DFT results

r2SCAN predicts that TiRu2OsAl2 (P4/mmm) has an enthalpy of formation of -0.75 eV atom⁻¹.

r2SCAN+rVV10 gives In4Ca3O9 (C2/m, #12) an enthalpy of formation of -2.43 eV atom⁻¹.

r2SCAN+rVV10 gives GaMg2NaTe4 (Pc, #7) an enthalpy of formation of -0.82 eV atom⁻¹.

r2SCAN+rVV10 gives La7C54 (P-31m, #162) an enthalpy of formation of -0.11 eV atom⁻¹.

r2SCAN+rVV10 predicts that Ba4Sb2Te (Pbam, #55) has an enthalpy of formation of -1.43 eV atom⁻¹.

r2SCAN+rVV10 gives Sr11Pb4W3N12 (R3) an enthalpy of formation of -0.92 eV atom⁻¹.

r2SCAN gives Pt4Bi3Sb5 (R3) an enthalpy of formation of -0.42 eV atom⁻¹.

r2SCAN predicts that Cu3Cs2Se4 (Ibam, #72) has an enthalpy of formation of -0.63 eV atom⁻¹.

r2SCAN gives CaCu5-type Cu5Y (P6/mmm, #191) an enthalpy of formation of -0.19 eV atom⁻¹.

r2SCAN gives RhAl4F15 (R-3c, #167) an enthalpy of formation of -3.44 eV atom⁻¹.

HSEsol gives CdAg12Ca5Te12 (C2/m, #12) an enthalpy of formation of -0.73 eV atom⁻¹.

r2SCAN gives Ba2LuTaO6 (I4/m) an enthalpy of formation of -3.49 eV atom⁻¹.

r2SCAN+rVV10 gives CsSi (P4_2/nmc, #137) an enthalpy of formation of -0.18 eV atom⁻¹.

r2SCANh gives W3PoTe12O48 (P-1, #2) an enthalpy of formation of -1.13 eV atom⁻¹.

r2SCAN predicts that In3ZnPd3Rh (R-3m, #166) has an enthalpy of formation of -0.52 eV atom⁻¹.

r2SCAN gives PaPdGa4Sn (P4/mmm) an enthalpy of formation of -0.43 eV atom⁻¹.